Mo6RuNi [Pm-3]
functional: PET-OMat-S (machine-learned potential)
lowest optical phonon at the zone centre (negative if imaginary): 129.3 cm⁻¹

Cu2Co2PAs [P4mm]
functional: PET-OMat-S (machine-learned potential)
shear modulus (Hill average): 25.32 GPa
Young's modulus (Hill average): 72.05 GPa
elastic constant C11: 182.6 GPa
elastic constant C12: 155.9 GPa
elastic constant C13: 121.7 GPa
elastic constant C33: 241.7 GPa

CrWN2 [P6_3/mmc]
functional: DFT (PBEsol)
remark: doubtful
volume: 9.1 Å³/atom

Ba2SnTiO6 [Pmm2]
functional: DFT (PBEsol)
formation energy: -2.76 eV/atom

DyCo2SnGe [I4mm]
functional: DFT (PBE)
net magnetic moment: 0.96 μB/atom

SnGeO4 [Cmmm], +1.2% uniaxial strain along [010]
functional: DFT (PBEsol)
longest distance from Ge to its first shell of neighbours: 1.947 Å
mean transverse strain: -0.104 %

baria [P4/nmm], at the lattice parameters of PbO
functional: HSE06 hybrid DFT
calculated smallest direct gap: 3.907 eV
lab value: unstrained BaO (NaCl type, Fm-3m): smallest direct gap 3.98 eV (single crystal, 2 K, direct gap at X point)

cubic titanium(IV) carbide
functional: r2SCAN meta-GGA
remark: doubtful; without LO-TO splitting
highest zone-center phonon frequency: 510 cm-1

zinc tin antimonide [I-42d], pressurized to 2 GPa
functional: r2SCAN meta-GGA
lattice constant a: 6.231 Å
lattice constant c: 12.51 Å
density: 5.848 g/cm³
mean distance to the nearest neighbour: 2.656 Å
shortest distance from Zn to its first shell of neighbours: 2.608 Å
longest distance from Zn to its first shell of neighbours: 2.608 Å
lab value: ZnSnSb2 (chalcopyrite, I-42d) at ambient pressure: a = 6.273, c = 12.546 Å (298 K), density 5.752 g/cm³ (X-ray)

Ta5MoN6 [Pmm2]
functional: rev-vdW-DF2
volume: 10.6 Å³/atom

Cd3SeTe2 [P3m1]
functional: GLLB-SC
calculated smallest direct gap: 1.003 eV

La3TiO6 [P3m1]
functional: DFT (PBE)
formation energy: -3.13 eV/atom